Ti4TaC5 [I4/mmm], on the lattice of Zr4TaC5
functional: GGA-PBEsol
mean distance to the nearest neighbour: 2.267 Å
mean distance from the Ti site to its 6 nearest neighbours: 2.310 Å